First-principles data

Compound; Symmetry; Case; Functional; Result
Ti5Al2N3; R-3m; Zr substituting for Ti (site 2 of 3), 1 in 20; r2SCAN meta-GGA; "lattice constant a 2.992 Å; lattice constant c 48.39 Å; mean distance from the doped site to its 3 nearest neighbours 2.203 Å; change in volume per atom 1.377 %"
Ba-Cu-Al compound BaCu₂Al; Pmmn; (010)-oriented surface, 13.9 Å thick film; HSE06 hybrid DFT; computed band gap 0.00 eV
Ga2Al3N5; I-4m2; neutral N vacancy (next to 4 Ga), 50-atom cell; LC-ωPBE; "computed gap between filled and empty levels 5.880 eV; net spin moment of the cell 1 μB; largest spin moment on one atom 0.043 μB"
nickel tin fluoride (NiSnF₆); R3̄; Pt_Sn, sublattice concentration 1/4; GW (G0W0 from HSE06); "computed widest gap near the Fermi level 6.963 eV; computed gap between filled and empty levels 6.963 eV"
Rb₂TeSe₂(110) surface; Cmc2₁; 12.7 Å thick film; DFT (PBEsol); ionization energy 4.02 eV
Sn₃GeS₆SeTe; Cm; -; HSE06 hybrid DFT; computed band gap 0.37 eV
CsRbAg₆Te₃S; Cm; -; DFT (PBEsol); elastic Debye temperature 120.9 K
lanthanum gold arsenide (LaAuAs); P6₃/mmc; (112̄0)-oriented surface, 4.4 Å thick film; HSE06 hybrid DFT; work function 3.89 eV